When Ag5Al (P4/mmm) is calculated with PET-OMAD-S (machine-learned potential), the volume per atom is 16.4 Å3/atom. When rhombohedral Ir4NiSi2 (R-3m, #166) is calculated with PET-OMAD-S (machine-learned potential), the lowest zone-centre optic mode frequency (negative when imaginary) is 100.9 cm-1. We ran PET-MAD-S 1.6+D3(BJ) (machine-learned potential) on o-Zr3N4 and found that its formation energy from the elements is -1.92 eV per atom. When monoclinic KBiO2 (C2/c, #15) is calculated with HSE06 hybrid DFT, the calculated bandgap energy is 2.72 eV.